Calculated properties

- Dy2Mn12P7 (space group P-6): r2SCAN (remark: 4f moments left out) largest site-resolved magnetic moment 3.73 Bohr magnetons, saturation magnetisation μ_0M_s 0.00 T, unsigned degree of spin polarisation at EF 0.00 %, energy gain of the FM state over the most stable alternative spin configuration -81 meV per magnetic atom
- TiSbO4 (space group P-1): r2SCAN bulk modulus 134 GPa
- Cu5ZnGa4 (space group P4/mmm): Meep, on r2SCAN extinction ratio of the wire-grid polariser at a wavelength of 193 nm 12.5 dB, TM transmittance of the wire-grid polarizer at 193 nm 29 %
- Ti₂MoIr (space group Fm3̄m, #225), (110) surface: r2SCAN electron work function 4.42 eV
- Sc4SiTe3 (space group R-3m): r2SCAN, with independent particles k_film(365 nm) 1.52, refractive index n of the film at 365 nm 2.75
- CaIr₂GaSi (space group I4mm, #107): r2SCAN ρ 9.97 g cm⁻³, decomposition energy ΔEd (compound minus competing phases) 36 meV atom⁻¹, cohesion energy 5.63 eV/atom, density of states at the Fermi energy 0.44 per eV per atom
- BaAlGeF (space group P4/nmm, #129): r2SCAN ΔR between polarizations at 633 nm 5 points, imaginary part of the interband dielectric function averaged over 800–2500 nm 2.1, volume-normalized absorption cross-section of a small spherical particle in water, averaged over λ = 700–1350 nm 1.43 μm² per μm³, volume-normalized absorption cross-section of a small spherical particle in water, averaged over λ = 400–700 nm 3.3 μm² per μm³
- Ge(TeO₃)₂ (space group P2₁/c, #14): an optimally tuned hybrid (PBE-based) tuned amount of Fock exchange in the short range 25.3 %, mean-square spread of the Wannier orbital chosen for optimal tuning 0.92 Å²
- Sc4Ti3O12 (space group P-1): r2SCAN lattice thermal conductivity along the a axis at room temperature from the Boltzmann transport equation with r2SCAN 3.05 W/m-K, phonon thermal conductivity along b at room temperature from r²SCAN Boltzmann transport calculations 3.72 W/m-K, phonon thermal conductivity along the c axis at room temperature from r2SCAN Boltzmann transport calculations 3.32 W/m-K, κ-weighted median phonon MFP (r2SCAN, BTE, 300 K) 14.2 nm, isotopically pure average lattice thermal conductivity at room temperature (r2SCAN, BTE) 3.42 W/m-K, τ_4ph⁻¹/τ_tot⁻¹ for heat-carrying modes (r2SCAN-BTE, T = 300 K) 13.2 %
- Ti₄Co₂₅ (space group I4̄3m, #217): r2SCAN shear elastic modulus 72 GPa, Young's modulus (Y) 194 GPa
- GdTe (space group Fm3̄m, #225): r2SCAN cell volume per atom 30.2 Å3/atom
- FeCo7 (space group Fm-3m): revTPSS ρ 9.21 g cm⁻³, density of states at the Fermi energy 0.88 per eV per atom
- Er2Ir3Sn5 (space group Cmc21): r2SCAN cell volume per atom 20.9 Å3/atom
- MgBeSn₂P₄ (space group I4̄, #82): HSE06+D3 computed VBM–CBM gap 1.89 eV
- Ag₂BeSnTe₄ (space group I4̄, #82), temperature: 300: Boltzmann equation in r2SCAN+rVV10 directionally averaged lattice thermal conductivity κL at room temperature from the r2SCAN phonon BTE 1.65 W/m-K, smallest principal value of the lattice thermal conductivity tensor at room temperature from r²SCAN with van der Waals interactions 1.53 W/m-K, lattice thermal conductivity anisotropy κ_max/κ_min at room temperature (dispersion-corrected r2SCAN) 1.12, mean relative phonon linewidth at room temperature (dispersion-corrected r2SCAN) 3.0 %, relative coherence contribution to the lattice thermal conductivity at room temperature (BTE, r2SCAN) 4.63 %
- Nb6MoRu (space group R-3m), (01-12) surface: r2SCAN+rVV10 electron work function 3.69 eV
- ordered CdSe₀.₂S₀.₈ (space group I4̄, #82), temperature: 600, bands: hse06, carriers: holes, doping: 19: r2SCAN's bands fitted to HSE06's (with spin-orbit coupling) HSE06+SOC band gap of the bands used 1.95 eV
- TaW₇ (space group Im3̄m, #229), (110) surface: r2SCAN surface energy σ 3.47 J/m2
- ErPO₄ (space group I4₁/amd, #141): AMSET (on r2SCAN's bands) photodiode electron mobility μn 9.9 cm² V⁻¹ s⁻¹, hole mobility in the photodiode 3.3 cm² V⁻¹ s⁻¹
- Pd₂GaSe (space group P2₁/m, #11), NSP calculation: r2SCAN+rVV10 ΔHf -0.43 eV/atom
- Cu2BeSiTe4 (space group I-42m): r2SCAN+rVV10 ρ 5.65 g cm⁻³, decomposition energy ΔEd (compound minus competing phases) 33 meV atom⁻¹, cohesion energy 3.54 eV/atom
- K₅Na₃Nb₅W₃O₂₄ (space group P1, #1): r2SCAN (remark: the magnetic order is undecided) largest site-resolved magnetic moment 0.05 Bohr magnetons, saturation magnetisation μ_0M_s 0.01 T, unsigned degree of spin polarisation at EF 2 %, energy gain of the FM state over the most stable alternative spin configuration 1 meV per magnetic atom
- monoclinic Sr₂ScSbO₆, (001) surface: r2SCAN surface energy σ 1.32 J/m2
- Lu₂CdO₄ (space group Fd3̄m, #227): r2SCAN lattice thermal conductivity along the a axis at room temperature from the Boltzmann transport equation with r2SCAN 12.14 W/m-K, phonon thermal conductivity along b at room temperature from r²SCAN Boltzmann transport calculations 12.14 W/m-K, phonon thermal conductivity along the c axis at room temperature from r2SCAN Boltzmann transport calculations 12.14 W/m-K, κ-weighted median phonon MFP (r2SCAN, BTE, 300 K) 138.3 nm, isotopically pure average lattice thermal conductivity at room temperature (r2SCAN, BTE) 12.21 W/m-K, τ_4ph⁻¹/τ_tot⁻¹ for heat-carrying modes (r2SCAN-BTE, T = 300 K) 5.0 %
- Sc₂Co₂Al (space group Immm, #71), (001) surface: r2SCAN surface energy σ 1.52 J/m2
- FeCo10B3 (space group Fm-3m): r2SCAN bulk modulus 224 GPa
- Pb7Zr3O20 (space group Cmmm): r2SCAN cell volume per atom 13.8 Å3/atom
- Ba₅Sb₂O₂ (space group P4/mmm, #123): r2SCAN+rVV10 frequency of the lowest Γ-point optical mode 45 cm^-1, highest zone-centre vibrational frequency including the LO shift 359 cm^-1
- Zn4SeS3 (space group I-42m), temperature: 900, bands: hse06, carriers: electrons, doping: 19: r2SCAN's bands fitted to HSE06's (with spin-orbit coupling) HSE06+SOC band gap of the bands used 3.03 eV
- BaZnSbF (space group P4/nmm, #129), (101) surface: r2SCAN+rVV10 surface energy σ 0.63 J/m2
- Sc₂BiP (space group R3̄m, #166): r2SCAN cell volume per atom 22.6 Å3/atom
- CaPdPb (space group P6̄2m, #189): r2SCAN ρ 8.43 g cm⁻³, decomposition energy ΔEd (compound minus competing phases) 6 meV atom⁻¹, cohesion energy 3.69 eV/atom, density of states at the Fermi energy 0.48 per eV per atom